As2BaCa2O8 in R-3 was studied in r2SCAN, where its shear modulus equals 38 GPa and its Young's modulus equals 99 GPa. LiO4VY in Pnma was studied in r²SCAN+U, where its shear modulus equals 42 GPa and its Young's modulus equals 107 GPa. cubic double perovskite Ba2O6UZn was studied in r2SCAN, where its shear modulus equals 50 GPa and its Young's modulus equals 133 GPa. Fe3NaO9Zr2 in P-3c1 was studied in r2SCAN, where its shear modulus equals 71 GPa and its Young's modulus equals 188 GPa. Within r²SCAN+rVV10, BeBiLi in P6_3mc is found to have a shear modulus of 42 GPa and a Young's modulus of 99 GPa. Within r²SCAN+U, IrNiO6Sb in P4_2nm is found to have a shear modulus of 103 GPa and a Young's modulus of 267 GPa. Within r2SCAN, Mn2NbSi in Fm-3m is found to have a shear modulus of 49 GPa and a Young's modulus of 131 GPa. Within r2SCAN, CoPd2CuGe2 in Pmn21 is found to have a shear modulus of 42 GPa and a Young's modulus of 117 GPa.